[rev-vdW-DF2//r2SCAN+rVV10] 5-coordinated surface site of ScF3 (100), reaction Sc(OiPr)2* + F* + iPrOH(g) → Sc(OiPr)3* + HF(g) at a top Sc atom (originally bonded to 5 F), periodic surface cell, 1.62 nm² in area (remark: not checked against measurements; a state may be metastable; includes a rearrangement of the surface): reaction energy of the ligand's uptake = 0.79 eV
[RPBE//r2SCAN+rVV10] β-PbF2 (111) surface, reaction Pb* + F* + SiI4(g) → PbI* + SiFI3(g) at a top Pb atom (originally bonded to 7 F), periodic surface cell, 1.35 nm² in area (remark: not checked against measurements; may include a rearrangement of the surface): reaction energy of the ligand's uptake = 0.04 eV
[r2SCAN+rVV10] α-AlF3(01-12) with an added AlF3 monomer, reaction Al* + en(g) → Al(en)* (en = ethylenediamine) at the added Al atom (originally bonded to 5 F), periodic surface cell, 1.92 nm² in area (remark: not checked against measurements): reaction energy of the ligand's uptake = -3.01 eV
[r2SCAN+rVV10] fluorinated (110) surface of rutile SnO2 bearing 9.3 F atoms per nm², reaction Sn(Me2amd)2* + F* + H(Me2amd)(g) → Sn(Me2amd)3* + HF(g) (Me2amd = N,N'-dimethylacetamidinate) at a top Sn atom (originally bonded to 5 O and 1 F), periodic surface cell, 1.29 nm² in area (remark: not checked against measurements; a state may be metastable; crowded by its periodic images; sensitive to the slab's thickness): reaction energy of the ligand's uptake = 1.93 eV
[rev-vdW-DF2//r2SCAN+rVV10] LaCl3(10-10), reaction La(HCOO)2* + Cl* + HCOOH(g) → La(HCOO)3* + HCl(g) at a top La atom (originally bonded to 8 Cl), periodic surface cell, 1.96 nm² in area (remark: not checked against measurements): reaction energy of the ligand's uptake = 0.00 eV
[r2SCAN+rVV10] CuBr(110), reaction Cu* + pyridine(g) → Cu(py)* (py = pyridine) at a top Cu atom (originally bonded to 3 Br), 1.78 nm² cell (remark: not checked against measurements; the whole slab distorted, so it may not be the real surface): reaction energy of the ligand's uptake = -1.14 eV
[RPBE//r2SCAN+rVV10] amorphous ZrF4, reaction Zr(OCH3)* + F* + CH3OH(g) → Zr(OCH3)2* + HF(g) at a top Zr atom (originally bonded to 6 F), 1.39 nm² cell (remark: not checked against measurements; one site of one small amorphous model): reaction energy of the ligand's uptake = 0.50 eV
[RPBE//r2SCAN+rVV10] bare β-Ga2O3(010), reaction GaCl3* + en(g) → GaCl3(en)* (en = ethylenediamine) at a top Ga atom (originally bonded to 3 O), 1.37 nm² cell (remark: not checked against measurements; a state may be metastable; the surface is metastable, as it has a lower form): reaction energy of the ligand's uptake = -0.73 eV